Simulation summary

DFT-r2SCAN gives an O atom (bonded to 2 Ga and 1 Zn; 3.81 Å from the defect) at an O vacancy (charge +2; the missing O was bonded to 1 In and 3 Zn; nearest metals Zn at 2.1 Å, In at 2.2 Å, Zn at 2.7 Å, Zn at 2.8 Å and Ga at 3.3 Å) in low-density amorphous structure of InGaZnO₄ at 5.53 grams per cubic centimetre (remark: not checked against measurements; a learned potential made the glass; without the cell's charged background, about 0.2 eV higher per unit of positive charge; with the core hole its sign may differ) an O 1s XPS binding energy shift (initial-state approximation) referenced to the mean of all O sites in the defect-free film of 0.48 eV and an initial-state O 1s core-level binding energy shift relative to the same atom in the defect-free structure of 0.05 eV.
RPBE predicts that Ag diffusion along the Σ5 (310)[001] symmetric tilt grain boundary in fcc Au (remark: the same calculation in r2SCAN missed its lab check; may depend on the cell's width) has a diffusion activation energy along [13̄0], including any defect formation of 0.59 eV, an activation energy in the easiest direction minus the bulk value of -0.24 eV and a Qgb − Qv + E_seg (minimum over directions, E_seg < 0 for segregation) of -0.29 eV.
r2SCAN-D4/SMD//B3LYP-D4 predicts that the aqueous cleavage of the Ge-H bond of GeH2(SiH3)-H (a cluster model of SiGe) by water (3 further explicit waters, in pure water, direct path with no adduct) (remark: this method missed its lab check; ωB97M-V's barriers for Ge and SiGe are far above those from measured etch rates) has a ΔG‡ at 25 °C (maximum rise in G from the reactants or any prior minimum) of 168.0 kJ mol⁻¹ and a common logarithm of the transition-state theory (TST) rate per bond per second in pure water at 25 °C of -16.6.
DFT-r2SCAN gives a fluorine substitutional on carbon paired with a silicon vacancy defect in 4H-SiC in P6₃mc (on the hexagonal site of Si and the quasi-cubic site of C, net spin 2 μB at charge +1 and 1 μB at charge 0, in a metastable form at charge 0) (remark: this method missed its lab check) a transition level ε(+/0) measured from the VBM of 1.39 eV and a transition level ε(+/0) measured down from the CBM of 1.22 eV.
PBEsol on HSE06 geometries predicts that a titanium substitutional on silicon in beta-Si₃N₄ in P6₃/m (charge -1, spin 1/2, about Cs symmetry, nucleus: Ti with 4 N at 1.93 to 1.99 Å, part of the defect and with the most spin) (remark: transition-metal guests' couplings missed their lab check; much of the isotropic part may be the PAW potential's error; the orbital term is left out, and may be large) has a ⁴⁷Ti Fermi contact term a_iso of 23.5 MHz.
collision-limit rate theory on r2SCAN-D4//ωB97X-D3(BJ) gives the metathesis reaction TiCl₄ + AlI₃ → TiCl₃I + AlClI₂ in the gas phase (remark: not checked against measurements; no saddle was found, and the real rate may be far lower) a log10 rate constant (upper bound, cm3 molecule-1 s-1, 100 °C, high-P limit) of -9.7, a log10 rate constant (upper bound, cm3 molecule-1 s-1, 200 °C, high-P limit) of -9.7, a log10 rate constant (upper bound, cm3 molecule-1 s-1, 300 °C, high-P limit) of -9.6 and a log10 rate constant (upper bound, cm3 molecule-1 s-1, 400 °C, high-P limit) of -9.6.
harmonic transition-state theory on r2SCAN+rVV10//rev-vdW-DF2 gives the reaction MoOCl3* → MoCl3* + O* on Mo(110) (remark: the same calculation in rev-vdW-DF2 missed its lab check on barriers; it probably has a faster way to split; further bonds break past the saddle) a log10 of the forward rate constant in s⁻¹ at 200 °C of 6.0, a log10 of the forward rate constant in s⁻¹ at 300 °C of 7.2, a log10 of the forward rate constant in s⁻¹ at 400 °C of 8.0, a common logarithm of the rate constant of the back reaction in s⁻¹ per site, at 300 °C and unit coverages of 8.7 and a log10 of the reactive sticking coefficient at 300 °C of 0.0.
r2SCAN+rVV10 predicts that polar orthorhombic (Pca21) Hf₀.₅Zr₀.₅O₂ with Ce on 6.25% of the cation sites ((111) film at -2% biaxial strain, one quasi-random Hf15Zr15Ce2O64 cell, single domain, axis 1 the long one and 3 along the polarization as counted from fluorite) (remark: not checked against measurements) has an elastic stiffness constant C44 of 92 GPa, an elastic stiffness constant C55 of 97 GPa and an elastic stiffness constant C66 of 134 GPa.